DFT results

Crystal  Space group  Method  Remark  Energy of mixing from ZrN and ScN in the Fm-3m structure [meV/atom]
Zr2ScN3 (zirconium scandium nitride)  Immm  PBE  doubtful: it includes the strain energy of another functional's geometry  -34.42